DFT results

## RhAs2 (P21/c)
HSE06 hybrid DFT results
computed energy gap: 0.73 eV
experimental value: optical gap = 1.15 eV (powder, 298 K, diffuse reflectance)